PtTaNbTe6 (Cm), +1.5% biaxial strain in the (001) plane
functional: vdW-DF-C09
density of states N(E) averaged over approximately EF ± 0.2 eV: 0.275 states/eV per atom

Be2AlGaSi2N6 (No. 1)
functional: MACE-MPA-0 (machine-learned potential)
E_form: -1.2 eV atom⁻¹

AgCu4Mg3Zn (Fmm2)
functional: HISS
density of states N(E) averaged over approximately EF ± 0.2 eV: 0.225 states/eV per atom

Hf3Ir (No. 223)
functional: LAK
average volume per atom: 20 Å³/atom

CuPbSiP3 (No. 8)
functional: PBEsol
average volume per atom: 21 Å³/atom

Hf2Cu2GaSiAs2 (P-4m2)
functional: HSE06
remark: without LO-TO splitting
ω_max(Γ): 282 cm⁻¹

GeSiO4 (P-421m), +0.8% biaxial strain in the (001) plane
functional: AM05
effective mass of electrons: 0.36 m₀

GdCoGe3 (No. 107), in the unit cell of LaCoGe3
functional: r2SCAN
density of states N(E) averaged over approximately EF ± 0.2 eV: 0.346 states/eV per atom
degree of spin polarisation around EF: -3.48 %
highest spin moment of any atom: 6.793 μ_B

Cr6WSi (Pm-3)
functional: HSEsol
remark: without LO-TO splitting
ω_max(Γ): 396 cm⁻¹

C24H20Si (P-421c), -1% biaxial strain in the (110) plane
functional: rVV10
effective mass of electrons: 1.71 m₀

Ta5W4Mo (No. 123)
functional: r2SCAN-L
E_form: -0.1 eV atom⁻¹

C14H4Te12 (No. 2)
functional: r2SCAN+D3(BJ)
E_form: 0.6 eV atom⁻¹

m-LaNbO4
functional: r2SCAN+D3(BJ)-ATM+SOC
remark: doubtful
effective mass of electrons: 1.30 m₀

GaAl4P2As3 (No. 119)
functional: r2SCAN+D3(BJ)
remark: doubtful
effective mass of electrons: 0.33 m₀

MnCo3Fe2Ni2 (No. 115)
functional: LDA
remark: not the ground state; doubtful
density of states N(E) averaged over approximately EF ± 0.2 eV: 0.978 states/eV per atom
degree of spin polarisation around EF: -29.23 %
Voigt–Reuss–Hill shear modulus: 135.2 GPa
polycrystalline Young's modulus (Hill): 341.2 GPa
elastic tensor component C11: 354.0 GPa
elastic tensor component C12: 195.8 GPa

CrSeBr (No. 12), 120-degree spiral spin configuration
functional: PBEsol
highest spin moment of any atom: 3.114 μ_B
relative energy (ferromagnetic start = 0): 101.1 meV per Cr atom

WTiSiC3 (No. 156)
functional: MS-PBEl
average volume per atom: 12 Å³/atom

CsOsF6 (No. 166), under uniaxial strain of +1% in the [1-100] direction, other dimensions fixed
functional: HSE06
computed energy gap: 3.7 eV

Cu2Bi2ZrO4Se2 (No. 139)
functional: r2SCAN+D3(BJ)
effective mass of electrons: 0.22 m₀

Fe3PtPd4 (Pmmm)
functional: PET-OMat-S (machine-learned potential)
E_form: -0.1 eV atom⁻¹

Mg3Ga3Si2SbO14 (No. 150)
functional: MACE-MPA-0+D3(BJ) (machine-learned potential)
remark: without LO-TO splitting
ω_max(Γ): 978 cm⁻¹

C5H11NO2 (No. 14), at 4 GPa
functional: rVV10
remark: without LO-TO splitting
ω_max(Γ): 3430 cm⁻¹

Ir2SbAsS2 (No. 4), [100]–[010] shear strain: +4.5%
functional: HSE06
computed energy gap: 2.0 eV

KIBr2 (No. 166)
functional: r2SCAN
harmonic mean of the directional hole effective masses: 1.959 m₀